First-principles data

compound; system; method; remark; A_iso(⁶⁹Ga) [MHz]; anisotropic part (A∥ − a_iso)/2 of the ⁶⁹Ga hyperfine interaction [MHz]
GaN (gallium nitride); ruthenium replacing gallium, charge -1, spin 2, about Cs symmetry, nucleus: Ga with 4 N at 1.90 to 1.96 Å, 3.24 Å from the atom with the most spin, mean of 2 alike; hybrid DFT (HSE06); "the ground state is unsure; the isotropic part lacks core polarization"; 3.47; -0.55